Calculated properties

formula, space group, theory, remark, energy of mixing from MgRuO4 and MgOsO4 in the P2/c structure [meV/atom]
Mg2OsRuO8, "P2, no. 3", optB86b-vdW, doubtful: it includes the strain energy of another functional's geometry, -12.68